Crystal & Space group & Case & Functional & Remark & Result \\
\hline
Hf6CN5 & P-3m1 & +1% axial strain along [1-100] at fixed cross-section & DFT-PBEsol & - & DOS within ~0.4 eV of EF 0.273 states/eV per atom; total energy per atom referenced to zero strain 1.681 meV atom⁻¹; axial stress under uniaxial loading (tensile positive) 4.853 GPa \\
Nb2Se3Te & P-6m2 & P3m1-type order, 15% pairs of dissimilar atoms & PBE+D3(BJ) & doubtful & DOS within ~0.4 eV of EF 0.737 states/eV per atom \\
Cd3MnO4 & Pm-3m & -3% axial strain in the [001] direction & DFT-PBE & - & DOS within ~0.4 eV of EF 0.061 states/eV per atom; largest atomic spin magnetic moment 4.540 Bohr magnetons \\
W2MoReTe8 & Pm & under an applied pressure of 4 GPa & PBE+D3(BJ) & - & DOS within ~0.4 eV of EF 0.404 states/eV per atom \\